Task: estimate the PBEsol result for In1 Na3 S6 Y2 (space group #12).
Answer: static dielectric constant 14.5

Q: What does PBE give for Ge2 In1 O7 Sc1 (space group #5)?
A: The static dielectric constant is 15.0.

Task: estimate the PBEsol result for Be2 Cs1 F8 Na2 Rb1 (space group #143).
Answer: static dielectric constant 6.9

Q: What does PBE give for Br1 H1 Sr1 (space group #129)?
A: The static dielectric constant is 10.2.

Q: What does PBEsol give for ferroelectric NaNO2?
A: The static dielectric constant is 5.0.
When it is measured, the static permittivity is 8.

Task: estimate the PBE result for Au1 K2 Sb1 (space group #63) (remark: doubtful).
Answer: static dielectric constant 14.4

Q: What does PBE+D3(BJ) give for Bi1 F5 (space group #87)?
A: The static dielectric constant is 6.8.

Q: What does PBEsol give for ordered Ga0.5Al0.5N (space group #156)?
A: The static dielectric constant is 9.5.